compound & space group & system & theory & remark & result \\
\hline
(10$\bar{1}$1) IrCo surface & #166 & thickness t = 9.1 Å & LDA & doubtful: it includes the strain energy of another functional's geometry & surface energy γ 3.24 J m⁻² \\
YSc4Al3N8 & R3m & - & SevenNet-l3i5+D3(BJ) (machine-learned potential) & - & bulk modulus B 211 GPa \\